DFT results

alpha-Al2O3, Ge–vacancy defect pair (Ge_Al–v_Al), charge +1, spin 3/2, about C3 symmetry, nucleus: Al with 6 O at 1.85 to 1.97 Å, 4.0 Å from the atom with the most spin, mean of 3 alike | r2SCAN on HSE06 geometries (remark: a state with opposed spins is lower; the ground state is unsure; the isotropic part lacks core polarization) | ²⁷Al isotropic hyperfine coupling constant: 1.37 MHz | axial hyperfine coupling constant b of ²⁷Al with A∥ = a + 2b: 0.69 MHz